DFT results

We ran r²SCAN+rVV10 on Fm-3m Rh(111) on Fm-3m Al(111) and found that its ideal work of separation (W_sep) is 4.81 J/m^2, its minimum atom–atom distance between film and substrate is 2.32 Å and its Φ(Rh) − Φ(Al) is 1.09 eV. We ran r²SCAN+rVV10 on a cubic TaIr3 (110)/AuCu3-type TmIn3 (110) junction and found that its ideal work of separation (W_sep) is 3.83 J/m^2, its minimum atom–atom distance between film and substrate is 2.65 Å and its Φ(TaIr3) − Φ(TmIn3) is 0.98 eV. When I4/mcm Fe2B(101) on Pm-3m Ti3AlC(100) is calculated with r²SCAN+rVV10, the ideal work of separation (W_sep) is 3.81 J/m^2, the minimum atom–atom distance between film and substrate is 1.68 Å and the Φ(Fe2B) − Φ(Ti3AlC) is -0.16 eV. When a MAX-phase Ti2AlN (0001)/orthorhombic La2TiO5 (001) junction is calculated with r²SCAN+rVV10 (remark: this method failed a lab check: work of separation), the ideal work of separation (W_sep) is 2.30 J/m^2. We ran r²SCAN+rVV10 on I4/mmm In(110) on P4/mbm YB4(001) and found that its ideal work of separation (W_sep) is 1.98 J/m^2, its minimum atom–atom distance between film and substrate is 2.51 Å and its Φ(In) − Φ(YB4) is 0.79 eV. When a cubic CdTe (110)/cubic InP (110) junction is calculated with r²SCAN+rVV10, the ideal work of separation (W_sep) is 0.50 J/m^2, the minimum atom–atom distance between film and substrate is 2.50 Å and the interface dipole is -0.08 eV. When a monoclinic ZrSe3 (001)/cubic ScNiSb (110) junction is calculated with r²SCAN+rVV10, the ideal work of separation (W_sep) is 1.04 J/m^2, the minimum atom–atom distance between film and substrate is 2.41 Å and the interface dipole is 0.76 eV. We ran r²SCAN+rVV10 on C2/c Y2SiO5(10-1) on R-3m BaSiF6(11-20) and found that its ideal work of separation (W_sep) is 0.78 J/m^2, its minimum atom–atom distance between film and substrate is 2.34 Å and its interface dipole is 0.19 eV. When a cubic LuPd (110)/β-WP2 (010) junction is calculated with r²SCAN+rVV10, the ideal work of separation (W_sep) is 2.18 J/m^2, the minimum atom–atom distance between film and substrate is 2.37 Å and the Φ(LuPd) − Φ(WP2) is -1.49 eV. When a rhombohedral Sb (0001)/tetragonal AuI (001) junction is calculated with r²SCAN+rVV10 (remark: this method failed a lab check: work of separation), the ideal work of separation (W_sep) is 0.22 J/m^2. When a tetragonal Si3Ge (112) [diamond structure (110)]/cubic CoAl2O4 (110) junction is calculated with r²SCAN+rVV10, the ideal work of separation (W_sep) is 1.61 J/m^2, the minimum atom–atom distance between film and substrate is 1.74 Å and the interface dipole is 0.69 eV. When Fm-3m Na2O(111) on R3m GeTe(11-20) is calculated with r²SCAN+rVV10, the ideal work of separation (W_sep) is 0.34 J/m^2, the minimum atom–atom distance between film and substrate is 3.14 Å and the interface dipole is -1.21 eV. When an orthorhombic PtSi (011)/tetragonal GeO2 (100) junction is calculated with r²SCAN+rVV10 (remark: this method failed a lab check: work of separation), the ideal work of separation (W_sep) is 1.22 J/m^2. We ran r²SCAN+rVV10 on a tetragonal Ni3P (110)/tetragonal Cu2ZnGeS4 (110) junction (remark: this method failed a lab check: work of separation) and found that its ideal work of separation (W_sep) is 1.07 J/m^2. We ran r²SCAN+rVV10 on an α-Mg3Sb2 (0001)/tetragonal BaTe2 (101) junction and found that its ideal work of separation (W_sep) is 0.94 J/m^2, its minimum atom–atom distance between film and substrate is 2.75 Å and its interface dipole is -0.61 eV. We ran r²SCAN+rVV10 on a tetragonal WSi2 (110)/trigonal SrMg2As2 (0001) junction (remark: this method failed a lab check: work of separation) and found that its ideal work of separation (W_sep) is 1.54 J/m^2.